Calculated properties

Compound & Space group & Method & Result \\
\hline
Ba3SnO & Imma & r2SCAN+rVV10 & interband ε2 (3 eV) 7.3; interband ε2 (5 eV) 4.5 \\
Sc2NiAl8 & P4/mmm & DFT (r2SCAN) & interband ε2 (3 eV) 18; interband ε2 (5 eV) 10 \\
IrCuGe4 & I4/mcm & DFT (r2SCAN) & interband ε2 (0.5 eV) 23; interband ε2 (0.75 eV) 31; interband ε2 (1 eV) 35; interband ε2 (1.25 eV) 31; interband ε2 (1.5 eV) 32; interband ε2 (2 eV) 32 \\
Zr2NiGe & P21/m & DFT (r2SCAN) & interband ε2 (0.5 eV) 79; interband ε2 (0.75 eV) 39; interband ε2 (1 eV) 23; interband ε2 (1.25 eV) 22; interband ε2 (1.5 eV) 21; interband ε2 (2 eV) 15 \\
MoRh6In & P4/mmm & DFT (r2SCAN) & interband ε2 (0.5 eV) 64; interband ε2 (0.75 eV) 73; interband ε2 (1 eV) 73; interband ε2 (1.25 eV) 66; interband ε2 (1.5 eV) 55; interband ε2 (2 eV) 58 \\
Ba2PdAu2 & C2/m & DFT (r2SCAN) & interband ε2 (0.5 eV) 27; interband ε2 (0.75 eV) 25; interband ε2 (1 eV) 19; interband ε2 (1.25 eV) 12; interband ε2 (1.5 eV) 12; interband ε2 (2 eV) 9.8 \\
Nb5SnGe2 & I4/mcm & DFT (r2SCAN) & interband ε2 (0.5 eV) 64; interband ε2 (0.75 eV) 42; interband ε2 (1 eV) 35; interband ε2 (1.25 eV) 28; interband ε2 (1.5 eV) 24; interband ε2 (2 eV) 19 \\
Y3Pt2AuZn3 & P-62m & DFT (r2SCAN) & interband ε2 (0.5 eV) 83; interband ε2 (0.75 eV) 57; interband ε2 (1 eV) 34; interband ε2 (1.25 eV) 24; interband ε2 (1.5 eV) 19; interband ε2 (2 eV) 11 \\
Y2Sc2Si2O & I4/mmm & DFT (r2SCAN) & interband ε2 (3 eV) 9.0; interband ε2 (5 eV) 7.0 \\
Pd6Zn2Si & P-62m & DFT (r2SCAN) & interband ε2 (3 eV) 7.9; interband ε2 (5 eV) 5.1 \\
BaLa2In3 & P4/mmm & DFT (r2SCAN) & interband ε2 (3 eV) 7.3; interband ε2 (5 eV) 5.6 \\
La3Rh4Ge4 & I-43m & DFT (r2SCAN) & interband ε2 (3 eV) 14; interband ε2 (5 eV) 8.1 \\
ZrCu6Zn6 & Immm & DFT (r2SCAN) & interband ε2 (0.5 eV) 148; interband ε2 (0.75 eV) 99; interband ε2 (1 eV) 51; interband ε2 (1.25 eV) 33; interband ε2 (1.5 eV) 22; interband ε2 (2 eV) 15 \\
ordered LaGa2.5Al1.5 & Ibam & DFT (r2SCAN) & interband ε2 (3 eV) 19; interband ε2 (5 eV) 6.3 \\
Sc6Se5S & C2/m & DFT (r2SCAN) & interband ε2 (0.5 eV) 15; interband ε2 (0.75 eV) 64; interband ε2 (1 eV) 54; interband ε2 (1.25 eV) 29; interband ε2 (1.5 eV) 16; interband ε2 (2 eV) 6.8 \\
Zr2Ni2P3 & C2/m & DFT (r2SCAN) & interband ε2 (0.5 eV) 64; interband ε2 (0.75 eV) 45; interband ε2 (1 eV) 32; interband ε2 (1.25 eV) 30; interband ε2 (1.5 eV) 23; interband ε2 (2 eV) 17 \\
Bi3Te4 & C2/m & r2SCAN+rVV10 & interband ε2 (3 eV) 19; interband ε2 (5 eV) 5.2 \\
Y2CuP & Amm2 & DFT (r2SCAN) & interband ε2 (0.5 eV) 29; interband ε2 (0.75 eV) 18; interband ε2 (1 eV) 14; interband ε2 (1.25 eV) 11; interband ε2 (1.5 eV) 14; interband ε2 (2 eV) 12 \\
Sr4PtAu3 & Pmm2 & DFT (r2SCAN) & interband ε2 (3 eV) 9.2; interband ε2 (5 eV) 4.3 \\
V5B2P & I4/mcm & DFT (r2SCAN) & interband ε2 (3 eV) 16; interband ε2 (5 eV) 11 \\
Ba4Ge5Si2 & P2/m & DFT (r2SCAN) & interband ε2 (0.5 eV) 33; interband ε2 (0.75 eV) 35; interband ε2 (1 eV) 29; interband ε2 (1.25 eV) 21; interband ε2 (1.5 eV) 18; interband ε2 (2 eV) 15 \\
TiRhP & P-62m & DFT (r2SCAN) & interband ε2 (3 eV) 16; interband ε2 (5 eV) 7.8 \\
Y3Mg3CuAg2 & P-62m & DFT (r2SCAN) & interband ε2 (0.5 eV) 110; interband ε2 (0.75 eV) 45; interband ε2 (1 eV) 25; interband ε2 (1.25 eV) 21; interband ε2 (1.5 eV) 23; interband ε2 (2 eV) 14 \\
ScNi9Al2 & P4/mmm & DFT (r2SCAN) & interband ε2 (0.5 eV) 51; interband ε2 (0.75 eV) 54; interband ε2 (1 eV) 52; interband ε2 (1.25 eV) 41; interband ε2 (1.5 eV) 42; interband ε2 (2 eV) 29 \\